Calculated properties

formula; space group; case; method; remark; result
the gas-phase dissociation GeH(OMe)2⁺ → GeH(OMe)⁺ + OCH3; -; -; ωB97M-V//ωB97X-D3(BJ); not checked against measurements; D(0 K) 3.77 eV
TaN (tantalum nitride); P-62m; Cl at a vacancy trap on the N sublattice; r2SCAN+rVV10 on rescaled r2SCAN geometries; "not checked against measurements; the small cell strains the interstitial, raising its energy"; "log₁₀ c_v for 50% Cl trapping at 100 °C (c_v in vacancies per host atom) -49.0; log₁₀ c_v for 50% Cl trapping at 400 °C (c_v in vacancies per host atom) -27.0; log₁₀ c_v for 50% Cl trapping at 800 °C (c_v in vacancies per host atom) -16.8"
Al2O3 (alumina); R-3c; α-Al2O3 structure type, tensile axis ∥ [10-10], other σ_ij = 0; HSE06 on r2SCAN geometries; the same calculation in r2SCAN missed its lab check; theoretical tensile strength (estimated at the strain of the r2SCAN stress peak) 28.7 GPa
zinc-blende boron phosphide; F-43m; point defect Co_B, +1 charge state with 1 unpaired e⁻, excluding scattering by free carriers; r2SCAN + T-matrix and Boltzmann transport; "this method missed its lab check on dopants that give free carriers; leaves out scattering by the defect's spin or reorientation; rough, as its spin state depends on the k-points"; "300 K lattice thermal conductivity at a defect density of 1E17 cm-3 462 W/(m K); phononic thermal conductivity at 300 K with 1 × 10¹⁸ defects per cubic centimeter 407 W/(m K); lattice thermal conductivity κ_l (300 K, 1e19 defects/cm³) 259 W/(m K); phononic thermal conductivity at 300 K with 1 × 10²⁰ defects per cubic centimeter 99.6 W/(m K)"
five-coordinate site of GaF3(01-12); -; reaction Ga* + F* + HCOOH(g) → Ga(HCOO)* + HF(g) at a top Ga atom (originally bonded to 5 F), 2.01 nm² slab cell; HSE06-D3(BJ)//r2SCAN+rVV10; not checked against measurements; energy change on ligand uptake -1.06 eV
CO neutral loss (RhI(CO)3⁻ → RhI(CO)2⁻, gas phase); -; -; ωB97M-V//ωB97X-D3(BJ); not checked against measurements; D(0 K) 0.67 eV
aqueous hydrolysis step [SbCl3(OH)]⁻ + H2O → [SbCl3(OH)2]²⁻ + H⁺; -; -; DLPNO-CCSD(T)/CBS//B3LYP-D4 plus ωB97M-V/SMD solvation with no outer waters and a literature proton hydration energy; "the same calculation in ωB97M-V/SMD missed its lab check; the method's mean absolute error on like measurements is 4.4 log units"; acid dissociation constant (pKa) at 25 °C 10.4
isolated neutral Li–Cr diatomic system; -; lowest-lying state found, unrestricted orbitals; scalar-relativistic CCSD(T); unlike r2SCAN's; "number of unpaired electrons (n_α − n_β) at r = 0.2 Å 1; number of unpaired electrons (n_α − n_β) at r = 0.25 Å 1"
isolated neutral Al–S diatomic system; -; state: lowest found, energy reference: free atoms; scalar-relativistic LDA; not checked against measurements; "interatomic potential at 0.9 Å 79.83 eV; interatomic potential at 1 Å 53.94 eV; interatomic potential at 1.1 Å 36.10 eV; interatomic potential at 1.2 Å 23.00 eV; interatomic potential at 1.3 Å 13.35 eV; interatomic potential at 1.4 Å 6.475 eV"
amorphous Si3N4 with 4.3 NH2 and 4.3 NH per nm²; -; "reaction [C5HF6O2]* + Hf(NMe2)4 → NMe2* + [C5HF6O2]Hf(NMe2)3 (Hf(NMe2)4 = tetrakis(dimethylamido)hafnium) at a full inhibitor layer of hexafluoroacetylacetone (enol) (bound by Hhfac + NH2* → C5HO2F6* + NH3; 1.7 per nm²), 1.16 nm² cell"; r2SCAN+rVV10; "not checked against measurements; its edge-sharing tetrahedra may be unusually reactive; one patch of a glass that a learned potential made; the slab has a lower form"; "transition-state energy relative to the separated reactants 1.23 eV; energy barrier with respect to the adsorbed state 1.99 eV; reaction energy with the products still adsorbed, referenced to the separated reactants -2.06 eV; net reaction energy with reactants and products at infinite separation -0.95 eV"
Nb–O bond scission in NbO(OH)2-ONbO(OH)2, a molecular model of Nb2O5, via acidic hydrolysis with H3O⁺ in water; -; 1 M etchant, +3 explicit H2O, hydrolytic cleavage; ωB97M-V/SMD//B3LYP-D4; "this method missed its lab check; includes the metal's uptake of water; the metal may hold too few waters; forms with a further bridge, which can be much lower, were left out"; "Gibbs free energy of association of the separated reactants into the reactant complex at 25 °C -18.8 kJ mol⁻¹; Gibbs free energy of the product complex relative to the separated reactants at 25 °C 34.7 kJ mol⁻¹"
zincite (zinc oxide); -; point defect V_Zn, charge -1, spin 1/2, about Cs symmetry, nucleus: O with 3 Zn at 2.00 to 2.01 Å, with the most spin; DD-PBE0 on HSE06 geometries; -; "¹⁷O isotropic hyperfine coupling constant -52.6 MHz; electron–nuclear dipolar coupling constant T for ¹⁷O (A∥ = A_iso + 2T) -123 MHz; C_Q(¹⁷O) -12.7 MHz; net spin within the atom's Voronoi cell 0.833 electrons"
Mo (molybdenum); Im-3m; uniaxial deformation normal to the (110) planes, Poisson effect suppressed; DFT-r2SCAN; past the first instability in r2SCAN; "in-plane normal stress along [001] at maximum stress (tension positive) 21.5 GPa; tension-positive in-plane direct stress at right angles to [001] at the highest stress reached 27.5 GPa; shortest Mo–Mo bond length at peak stress among bonds present in the unstrained crystal 2.73 Å; maximum Mo-Mo distance at maximum stress among pairs that are neighbors at zero strain 3.60 Å"
alpha-AlF3 (01-12) slab with one surplus AlF3 formula unit on the surface; -; ligand transfer F* + NbCl5 → Cl* + NbFCl4, which hands Cl to the added Al atom (originally bonded to 5 F), 1.92 nm² slab cell; transition-state theory on ωB97M-V//r2SCAN+rVV10; "r2SCAN+rVV10 missed its lab check on barriers; a higher saddle may lie on the way; a lower path may exist; the barrier may be largely the molecule's release from another site; the products lie above the transition state"; "log10 of the first-order rate constant in s⁻¹ for reaction of the adsorbed reactant at 150 °C -5.4; log10 of the first-order rate constant in s⁻¹ for reaction of the adsorbed reactant at 250 °C -1.9; log10 of the first-order rate constant in s⁻¹ for reaction of the adsorbed reactant at 350 °C 0.5"
cubic yttrium oxide; Ia-3; point defect Ni_Y, lowest-energy configuration for each charge state; DFT-HSE06; "the supercell may bias an open shell's anisotropy; not checked against measurements"; "P_min (q = 0), lowest principal value of the elastic dipole tensor P_ij (P > 0 for expansion) -17.6 eV; middle principal value of the elastic dipole tensor P_ij at q = 0 (positive = expands the crystal) -10.7 eV; P_1 in the 0 charge state (elastic dipole principal values ordered P_1 ≥ P_2 ≥ P_3, positive for dilatation of the crystal) -8.3 eV"
polar orthorhombic ZrO2 (space group Pca2_1) with 6.25% of the cations replaced by La and 6.25% by Ta; -; (001) film, +2% epitaxial strain, one Zr28La2Ta2O64 SQS supercell; r2SCAN+rVV10; -; "⟨Z*⟩ of La 4.33 e; ⟨Z*⟩ of Zr 5.38 e; ⟨Z*⟩ of Ta 6.27 e; ⟨Z*⟩ of O -2.69 e"
amorphous InGaZnO4 of low density (4.75 g/cm³); -; Ga atom (bonded to 4 O at 1.83 to 1.87 Å), defect-free, quenched sample 7; DFT-r2SCAN; "such values missed their lab check; a learned potential made the glass"; "⁷¹Ga C_Q 12.4 MHz; asymmetry η_Q of the quadrupole coupling tensor 0.53"
Si(100)-(2×1), with one OH and one H on each dimer, and every OH on the same side of the row; -; band of the Si-H stretch of SiH bonded to three Si (one mode per cell) at the reacting site before the step O-H* + HfCl4 → O-HfCl3* + HCl, 1.2 nm² cell; rev-vdW-DF2; -; vibrational frequency in the harmonic approximation 2074 1/cm
the reaction Ti(N(CH3)2)2Cl2* + Al(CH3)2* → Ti(N(CH3)2)2Cl* + Al(CH3)2Cl* on Al-terminated Al3Ti(110); -; -; optB88-vdW//rev-vdW-DF2; "this method puts whole depositions too far uphill; an adsorbate has partly split"; energy of reaction with all species adsorbed separately 0.21 eV
a-HfO2/a-In2O3 interface with a nearby oxygen vacancy; -; 2.0 Å into the amorphous HfO2 from interface 1, total charge 0, reaction: the O vacancy + H2 → 2 H on its cations; HISS; "one path at one site in one model; the H2 is bound to the site; more than one step, with one saddle converged; not checked against measurements"; E_a,rev 1.47 eV
amorphous ternary oxide containing indium and zinc in a mole ratio of 5 to 1; -; "In atom (neighbours O at 2.12, 2.15, 2.16, 2.20, 2.25 and 2.49 Å; nearest metal Zn at 3.04 Å; 5.0 Å from the defect) at an O vacancy (charge +1; the missing O was bonded to 3 In; nearest metals In at 2.1 Å, In at 2.5 Å, In at 2.6 Å, In at 3.1 Å and In at 3.3 Å)"; HSE06 on r2SCAN geometries; "not checked against measurements; a learned potential made the glass; it may ionize in a larger cell; this method's Ga and In couplings were 30 to 70% too small in two measured radicals; the isotropic part lacks core polarization; this form is never the stable one in HSE06"; "¹¹⁵In Fermi contact hyperfine coupling 115 MHz; principal ¹¹⁵In hyperfine coupling constant of least magnitude 113 MHz; second-strongest principal hyperfine coupling to the indium-115 nucleus 114 MHz; principal ¹¹⁵In hyperfine coupling constant of greatest magnitude 117 MHz"
the reactant complex of the gas-phase reaction Al(CH3CH(CH3)O)(CH3)2 + Si(OOH)(OSiH3)3 → Al(OOSi(OSiH3)3)(CH3)2 + CH3CH(CH3)OH; -; "singlet; second reactant: a molecular model of a hydroperoxide; surface modeled: silica"; ωB97X-D3(BJ); -; "r(Al–O) of the scissile bond 1.78 Å; MBO(Al–O) for the bond broken during the reaction 0.80; r(H–O) of the scissile bond 1.02 Å; MBO(H–O) for the bond broken during the reaction 0.82; r_Al–O (bond formed during the reaction) 2.79 Å; Mayer bond index of the Al-O bond that the reaction creates 0.05"
CH3NCH(O)O on Cu(111); -; -; optB88-vdW//rev-vdW-DF2; "the same calculation in rev-vdW-DF2 missed its lab check; some starts fell apart, so it may be short-lived"; formation energy with CH4(g), NH3(g), H2O(g) and H2(g) as reference species 3.84 eV
reaction CHCHC* → CHC* + CH* on Si/Ti-terminated C54-TiSi2(131) (axes a < b < c); -; -; harmonic transition-state theory on optB88-vdW//rev-vdW-DF2; the same calculation in rev-vdW-DF2 missed its lab check on barriers; "log10 of the forward rate constant in s⁻¹ at 200 °C 1.1; log10 of the forward rate constant in s⁻¹ at 300 °C 3.2; log10 of the forward rate constant in s⁻¹ at 400 °C 4.7; log10 of the reverse rate constant in s⁻¹ at 300 °C, per site at unit coverages 3.5"